compound & space group & theory & bulk modulus [GPa] \\
\hline
NiLi₂N & P-3m1, trigonal & r²SCAN & 82 \\
Heusler InTiPd₂ & - & r²SCAN & 158 \\
CsZr3F13 & P63mc & r²SCAN+rVV10 & 45 \\
Sn₂InV₉ & P-3c1, trigonal & r²SCAN & 114 \\
Co₇Mg₂Sc₁₀B₁₆ & P6/mmm, hexagonal & r²SCAN & 157 \\
Mg2SnGeP4 & Pc & r²SCAN & 66 \\
GeSiON₂ & Cm, monoclinic & r²SCAN & 118 \\
vanadium(III) iodide & P6₃/mcm, hexagonal & r²SCAN+U+rVV10 & 13 \\